DFT results

optB88-vdW//rev-vdW-DF2 predicts that bond cleavage in NH₂NH* yielding NH₂N* + H* on ε-TaN(101̄1) terminated by N atoms (remark: the same calculation in rev-vdW-DF2 missed its lab check) has an activation barrier from the adsorbed reactant of 0.89 eV. HSE06 on r²SCAN geometries gives an O atom (bonded to 3 In at 2.03 to 2.09 Å) in amorphous In-Ga-Zn oxide (In:Ga:Zn = 3:2:1) (defect-free, quenched sample 1) (remark: such values missed their lab check; a learned potential made the glass) a quadrupole coupling C_Q of ¹⁷O of 5.36 MHz. harmonic transition-state theory on r²SCAN+rVV10//rev-vdW-DF2 gives the reaction WO2Cl2* + Si* → WO2Cl* + SiCl* on W(110) (remark: the same calculation in rev-vdW-DF2 missed its lab check on barriers) a log10 of the backward rate constant in s⁻¹ (300 °C, per site at unit coverages) of 6.1. dielectric-dependent range-separated hybrid r²SCAN predicts that Mo on Se's site in free-standing monolayer MoSSe (Janus 2H) (remark: such values missed their lab check) has a transition level above valence band (+1/0) of 0.83 eV, a transition level below conduction band (+1/0) of 1.77 eV, a transition level relative to the vacuum level (+1/0) of -5.51 eV, a transition level above valence band (0/-1) of 1.79 eV, a transition level below conduction band (0/-1) of 0.81 eV and a transition level relative to the vacuum level (0/-1) of -4.55 eV. LAK predicts that substitutional Nb at the Al site in amorphous Al₂O₃ between two Mo(110) electrodes (at interface 1, 2.4 Å from the electrode's outer plane, bonded to 4 O, 8.9×10¹³ per cm²) (remark: one site in one model; includes another atom's leaving its site; includes a wider rearrangement of the stack; only its sign was checked against measurements) has a shift of the electron barrier (positive if the effective work function rises) of -0.06 eV. rev-vdW-DF2 predicts that F/C54-TiSi₂(111) adlayer system with atomic F on the Si termination (A = 1.36 nm²) (remark: not checked against measurements) has a mean formation energy per adsorbate (0.7 per nm², against F2(g)) of -3.84 eV. HSE06-D3//r²SCAN+rVV10 predicts that MgCp2 adsorbed on Si(110), with one H on each top Si atom (molecularly adsorbed at 0.80 per nm²) (remark: not checked against measurements) has an adsorption energy (negative if bound) of -0.45 eV. PBE0-D3(BJ) predicts that the gas-phase reaction Rh(EtCp)(C2H4)2 → Rh(EtCp)(C2H4) + C2H4 has a Rh-C distance to the leaving ligand in the reactant of 2.108 Å, a total Wiberg-Mayer bond order to the leaving ligand of 1.06, a Bader charge on the leaving ligand in the reactant of -0.15 e and an electronic dissociation energy to unrelaxed fragments of 257 kJ/mol. rev-vdW-DF2 predicts that SiF₃I on the Ni/Si-terminated NiSi(010) surface (b < a < c setting) has a shortest bond from adsorbate I to surface Ni of 2.83 Å, a F-Si bond length within the adsorbate of 1.58 Å and a Si-I bond length within the adsorbate of 2.44 Å. rev-vdW-DF2//r²SCAN+rVV10 predicts that the removal of one surface atom as RuH(g) on H-covered RuAl(110) at a coverage of 12.0 H atoms/nm², starting from the clean surface (cell area 1.00 nm²) (remark: not checked against measurements; an upper bound; r2SCAN+rVV10's magnetism here may be an artefact) has a removal energy (at the easiest site found, with any ligands taken from the surface) of 7.38 eV. PBEsol + dilute-defect thermodynamics gives a missing Al atom (V_Al) in ZrAl in Cmcm (remark: the same calculation in r2SCAN missed its lab check on diffusion in compounds) an effective (Arrhenius) formation energy at 300 °C (stoichiometric crystal) of 2.18 eV, an effective (Arrhenius) formation energy at 300 °C (0.2 at.% excess Al) of 2.76 eV and an effective (Arrhenius) formation energy at 300 °C (0.2 at.% excess Zr) of 1.60 eV. harmonic transition-state theory on RPBE//rev-vdW-DF2 gives the surface step Mo(C₂H₅)I₃* + H* → MoI₃* + C₂H₆* on the (110) face of molybdenum (remark: a bond is so stretched that an adsorbate may be little more than its pieces; further bonds break past the saddle) a log10 of the backward rate constant in s⁻¹ (300 °C, per site at unit coverages) of 4.3.